Calculated properties

Q: What does r2SCAN+rVV10 give for the reaction P=O + NH3 → P(NH2)-OH of one molecule with one P=O bond in phosphosilicate glass (PSG) with P:Si = 1:8 (Si₃₂P₄O₇₄ model) (at one 1.45 Å bond picked as typical, with the attacked P bonded to 4 O, and the double bond's O to 1 P) (remark: not checked against measurements; the glass is a bond-switching model)?
A: The ΔE(free molecule + empty glass → pre-reaction complex) is -0.45 eV.